Relaxed structures from a DFT study of the gas-phase protolysis SiCl2(OCH3)2 + CH3OH → SiCl(OCH3)3 + HCl

They can include metastable forms and fragments. Learned potentials proposed many of the starting structures.

A free molecule (2 C, 2 Cl, 6 H, 2 O and 1 Si atoms, singlet), relaxed in ωB97X-D3(BJ):
13
pbc="F F F"
C 1.912 -1.779 -0.458
H 2.008 -2.62 -1.16
H 1.993 -2.159 0.573
H 2.726 -1.06 -0.644
O 0.642 -1.175 -0.676
Si 0.095 0.096 0.144
Cl 1.355 1.691 -0.063
Cl 0.016 -0.31 2.144
O -1.368 0.444 -0.426
C -2.179 1.51 0.054
H -2.409 1.377 1.123
H -1.676 2.481 -0.09
H -3.116 1.503 -0.52
